First-principles data

r2SCAN meta-GGA gives the (0 0 1) surface plane of Co4 Ge6 Mn1 (space group I-42m) (12.8 Å thin film) a calculated energy band gap of 0.00 eV.
r2SCAN+rVV10 gives an Al dopant on a Ge site (Al_Ge) in a sheet of GeSe (germanium selenide) (x_Al = 11.1%) (remark: doubtful) a total spin magnetic moment of the cell of 0.500 μ_B and a maximum site-projected spin moment of 0.033 μ_B.
r2SCAN meta-GGA predicts that the (1 1 0) surface plane of Ag2 Al8 Cu3 (space group Cmmm) (6.8 Å thin film) has a work function Φ of 4.47 eV.
SevenNet-l3i5 (machine-learned potential) predicts that Al1 O3 Si1 (space group P-31m) has a VRH shear modulus G of 70.60 GPa, a Young's modulus E in the Hill approximation of 177.1 GPa, a C11 of 328.6 GPa, a C12 of 96.61 GPa, a C13 of 49.39 GPa and a C33 of 140.2 GPa.
r2SCAN meta-GGA gives Sc8AlInSe2S4 (space group C2/m) an In–neighbour distance averaged over the 6 closest atoms of 2.810 angstrom and an Al–neighbour distance averaged over the 6 closest atoms of 2.762 angstrom.
HISS+SOC gives the (100) surface of BaMgPF (space group P4/nmm) (8.6 Å film) a calculated smallest valence-to-conduction band gap at the same k-point of 2.379 eV.
HSE06 hybrid DFT gives the (10-11) surface plane of V7 W6 (space group R-3m) (4.2 Å thin film) a work function Φ of 4.24 eV.
r2SCAN meta-GGA gives O2 S1 Sr1 (space group Aea2) a bulk elastic modulus of 60 GPa.